Simulation summary

According to r2SCAN meta-GGA, FePd6Te (space group P4/mmm) (remark: metallic, and in good metals electrons carry most of the heat) has a ratio of bulk modulus to shear modulus of 3.97, a longitudinal sound velocity vL of 4.40 km s⁻¹, a shear wave velocity of 1.91 km s⁻¹, an average speed of sound of 2.16 km s⁻¹, a Debye temperature of 258 K and a κph,min of 0.73 W/m·K.